Compound	Symmetry	System	Theory	Remark	Result
ordered In0.5Ga0.5F3	R-3	-	r2SCAN	doubtful: two programs disagree under PBEsol	avg. NN distance r_NN 1.920 Å
BaTiAs2O8	P-3	(0001) plane strained biaxially by +4.5%	MACE-MPA-0 (machine-learned potential)	-	E(ε) − E(0) 9.824 meV atom⁻¹; average in-plane stress (tensile positive) 2.045 GPa